Simulation summary

hydrolysis of the Ge–Si bond in the SiGe cluster model GeH₂(SiH₃)-SiH₃ by H2O in aqueous solution, direct reaction in pure water with no adduct, 2 more waters included explicitly, alternative to the lowest route found
functional: PBE0-D3(BJ)/SMD//B3LYP-D4
remark: this method missed its lab check; ωB97M-V's barriers for Ge and SiGe are far above those from measured etch rates
effective activation Gibbs energy at 25 °C (maximum rise above the lowest preceding minimum, reactants included): 207.5 kJ/mol

aqueous Si-Si bond oxidation reaction SiH(SiH₃)₂-SiH₃ + H₂O₂ (cluster model of silicon), 1 additional explicit water molecule(s), etchant 1 mol/L, stepwise oxidation
functional: LC-ωPBE-D3(BJ)/SMD//B3LYP-D4
remark: this method missed its lab check
effective activation Gibbs energy at 25 °C (maximum rise above the lowest preceding minimum, reactants included): 149.5 kJ/mol
common logarithm of the transition-state theory (TST) rate per bond per second in 1 molar etchant at 25 °C: -13.4

the aqueous oxidation of the Si-H bond of Si(OH)3-H by H2O2 with HF, 3 further explicit waters, etchant at 1 mol/L, its parts already together, an alternative to the lowest path found, multistep oxidation
functional: r2SCAN-D4/SMD//B3LYP-D4
remark: this method missed its lab check; a structure keeps a stray imaginary mode
effective activation Gibbs energy at 25 °C (maximum rise above the lowest preceding minimum, reactants included): 62.4 kJ/mol

aqueous oxidation of the Si-Si bond of SiF3-SiH2BH3⁻ (a cluster model of boron-doped silicon) by H2O2, extra explicit H2O: 3, etchant: 1 mol/L, reaction type: multistep oxidation
functional: LC-ωPBE-D3(BJ)/SMD//B3LYP-D4
remark: this method missed its lab check
effective activation Gibbs energy at 25 °C (maximum rise above the lowest preceding minimum, reactants included): 107.5 kJ/mol
common logarithm of the transition-state theory (TST) rate per bond per second in 1 molar etchant at 25 °C: -6.0